amorphous In-Ga mixed oxide with a molar In-to-Ga ratio of 1:1, Ga atom (bonded to 6 O; 3.42 Å from the defect) at an O vacancy (charge +2; the missing O was bonded to 4 In; nearest metals In at 2.1 Å, In at 2.2 Å, In at 2.2 Å, In at 2.2 Å and Ga at 3.4 Å) / HSE06 on r2SCAN geometries (remark: such values missed their lab check; a learned potential made the glass) / C_Q (e²qQ/h) of ⁷¹Ga 12.4 MHz
Ga2O3 in the amorphous state, Ga atom (bonded to 4 O; 2.99 Å from the defect) at interstitial H (charge -1; as H on metal; nearest metals Ga at 1.5 Å, Ga at 2.2 Å, Ga at 2.7 Å, Ga at 2.8 Å and Ga at 2.9 Å) / LAK on r2SCAN geometries (remark: such values missed their lab check; a learned potential made the glass; usually not the lowest form at this charge) / C_Q (e²qQ/h) of ⁷¹Ga 6.2 MHz
post-reaction complex of the gas-phase protolysis TaH2(CH3O)3 + H2 → TaH3(CH3O)2 + CH3OH, singlet / PW6B95-D3(BJ)//ωB97X-D3(BJ) (remark: not checked against measurements) / 298 K enthalpy referenced to the isolated reactants 82.9 kJ mol⁻¹
P diffusion along the [1-210] symmetric tilt boundary with a (20-21) boundary plane in hcp Ru / PBEsol (remark: the same calculation in r2SCAN missed its lab check) / Q = E_f + Em along [1-210] (E_f = 0 if no defect must form) 2.76 eV / Q = E_f + Em along [10-1-4] (E_f = 0 if no defect must form) 4.52 eV / minimum activation energy over directions, referenced to bulk diffusion -1.21 eV / Qgb,min − Q_bulk + E_seg -2.53 eV
Si-H bond scission in SiH2(SiH3)-H by F⁻ and NH4⁺ in aqueous solution (model of silicon), 3 further explicit waters, etchant at 1 mol/L, its parts already together, associative path / B3LYP-D4/C-PCM (remark: this method missed its lab check) / rise in G at 25 °C evaluated between the same two points as the ωB97M-V barrier 106.4 kJ mol⁻¹
CaMgSi2O6 in the amorphous state, one He atom, at one cell's bottleneck, in a ring of 1 Ca, 2 Mg, 3 Si and 6 O atoms, centred 1.65 Å from the nearest atom of the undisturbed glass, closest contact He to Ca 2.12 Å / rev-vdW-DF2 on r2SCAN+rVV10 geometries (remark: not checked against measurements; a learned potential made the glass; bonds of the glass change) / permeation barrier (highest point on the lowest-barrier path through the glass, relative to the free gas) 0.88 eV / percolation barrier for diffusion through the glass, measured from the deepest site 0.85 eV
trinickel silicide (Ni3Si) [Pm-3m, cubic], Br diffusing interstitially, at rest Br takes a site of Si and pushes that atom out, under 1 bar each of HBr and H2, as if the solution stayed dilute and no compound formed / r2SCAN + harmonic transition-state theory (remark: not checked against measurements; the small cell strains the interstitial, raising its energy; the small cell strains the saddle, raising its energy; one saddle of the network is mostly a move of host atoms, with an assumed prefactor; reaching this path from the most stable site may cost more) / log₁₀[Φ/(atoms m⁻¹ s⁻¹)] at 100 °C -105.2 / log₁₀[Φ/(atoms m⁻¹ s⁻¹)] at 400 °C -50.7 / log₁₀[Φ/(atoms m⁻¹ s⁻¹)] at 800 °C -25.4
clean (100) surface of TiN, one impact of a neutral 25 eV Ar atom, incident along the normal, aimed at a point 0.1 Å from the highest Ti atom, on a line that passes 0.10 Å from Ti 0.2 Å below the top and 0.10 Å from N 2.2 Å below the top, slab at 0 K, depths below the host's highest atom, negative above it / r2SCAN molecular dynamics (remark: one trajectory, not a mean) / potential energy gain after 1.2 fs -0.03 eV / potential energy gain after 7.1 fs -0.05 eV / potential energy gain after 13 fs -0.02 eV / potential energy gain after 18.9 fs 0.69 eV / potential energy gain after 25.2 fs 8.39 eV / potential energy gain after 29.9 fs 15.79 eV
gas-phase dissociative ionization e⁻ + PtCl2(tmeda) → PtCl2⁺ + tmeda + 2 e⁻, tmeda: tetramethylethylenediamine / ωB97M-V//ωB97X-D3(BJ) (remark: not checked against measurements) / thermochemical threshold at 0 K 13.98 eV
TS2 structure on the Si–O cleavage pathway of SiF3-OSiH3 (a molecular model of SiO2) reacting with HF in water, 6 further explicit waters, etchant at 1 mol/L, associative path; at this point: Si-O forms / ωB97M-V/SMD//B3LYP-D4 / Wiberg bond order between the central Si and the leaving O 0.67 / intrinsic atomic orbital partial charge on the central silicon atom 2.02 e / IAO charge q(O) of the leaving atom -1.03 e / WBI(Si–O, forming) 0.08
low-density a-InGaZnO4 (ρ = 5.53 g/cm³), In atom (neighbours O at 2.06, 2.11, 2.19 and 2.28 Å; H at 1.80 Å; nearest metal Ga at 3.23 Å; 1.8 Å from the defect) at an O vacancy holding one H (charge 0; as H on metal; the missing O was bonded to 4 In; nearest metals In at 2.2 Å, In at 2.3 Å, In at 2.6 Å, In at 2.7 Å and Ga at 3.6 Å) / LAK on r2SCAN geometries (remark: not checked against measurements; a learned potential made the glass; the isotropic part lacks core polarization; this form is never the stable one in HSE06) / isotropic hyperfine interaction with the indium-115 nucleus 280 MHz / ¹¹⁵In hyperfine coupling tensor principal component (smallest in magnitude) 268 MHz / ¹¹⁵In hyperfine interaction along the principal axis of second-strongest coupling 269 MHz / largest-magnitude eigenvalue of the In-115 hyperfine matrix 302 MHz
H2O2-mediated oxidation of the Si-Si bond of SiH3-SiH3 (cluster model for Si) in water, 4 further explicit waters, etchant at 1 mol/L, multistep oxidation / LC-ωPBE-D3(BJ)/SMD//B3LYP-D4 (remark: this method missed its lab check; in ωB97M-V/SMD it lies below a neighboring minimum, so is no barrier from that side) / ΔG‡(TS1) relative to separated reactants (Si–O formation + 2 H transfers, 25 °C) 87.7 kJ mol⁻¹
the gas-phase dissociative ionization e⁻ + S(OEt)2 → S(OEt) + OEt⁺ (rearranged) + 2 e⁻ / ωB97M-V//ωB97X-D3(BJ) (remark: not checked against measurements) / thermochemical threshold at 0 K 8.96 eV
amorphous Ga-Zn mixed oxide with a molar Ga-to-Zn ratio of 1:1, Ga atom (neighbours O at 1.81, 1.88, 1.89, 2.04 and 2.08 Å; nearest metal Ga at 2.87 Å; 4.92 Å from the defect) at an O vacancy holding one H (charge 0; as H on metal; the missing O was bonded to 2 Ga and 1 Zn; nearest metals Ga at 1.7 Å, Ga at 1.9 Å, Zn at 2.3 Å, Zn at 3.0 Å and Zn at 3.3 Å) / HSE06 on r2SCAN geometries (remark: not checked against measurements; a learned potential made the glass; it may ionize in a larger cell; this method's Ga and In couplings were 30 to 70% too small in two measured radicals; the isotropic part lacks core polarization; this form is never the stable one in HSE06) / ⁶⁹Ga isotropic HFC constant 153 MHz / principal value of A(⁶⁹Ga) with the smallest magnitude 149 MHz / intermediate-magnitude principal component of the gallium-69 hyperfine interaction 149 MHz / ⁶⁹Ga hyperfine principal value (largest in magnitude) 162 MHz
In-Ga-Zn oxide (amorphous, 3:2:1 metal atomic ratio), In atom (bonded to 6 O; 3.85 Å from the defect) at an O vacancy holding two H (charge 0; as two H on metals; the missing O was bonded to 3 In and 1 Ga; nearest metals In at 2.1 Å, Ga at 2.2 Å, In at 2.4 Å, In at 2.4 Å and Ga at 3.7 Å) / HSE06 on r2SCAN geometries (remark: such values missed their lab check, which had only other elements; a learned potential made the glass) / ¹¹⁵In nuclear quadrupole coupling constant (C_Q) -311 MHz
diffusion of the Si self-interstitial along the (112)[1-10] symmetric tilt grain boundary in C11b WSi2 / r²SCAN (remark: not checked against measurements) / segregation energy relative to the same defect in bulk WSi2 (negative = favourable) -4.26 eV